Simulation summary

O vacancy near the amorphous SiO2/amorphous InGaZnO4 interface (model 2), at a depth of 6.6 Å in amorphous InGaZnO4 from interface 1, with 3 Ga and 1 In nearest neighbors by TASK (remark: one site in one model; shallow levels aren't counted; a nearby site is lower; a lower state of another sort isn't counted; a lower structure may be missing) => stable charge with the Fermi level at the VBM of amorphous InGaZnO4 2 e, stable charge with the Fermi level at the CBM of amorphous InGaZnO4 0.00 e
V_O–Se complex near the a-Al2O3/a-InGaZnO4 interface, z = 0.6 Å into amorphous Al2O3, with z = 0 at interface 1 by r2SCAN (remark: one site in one model; shallow levels aren't counted; the passivant doesn't stay bonded at the defect; includes a wider rearrangement of the stack; its depth differs with its charge) => stable charge with the Fermi level at the VBM of amorphous InGaZnO4 4 e, stable charge with the Fermi level at the CBM of amorphous InGaZnO4 0.00 e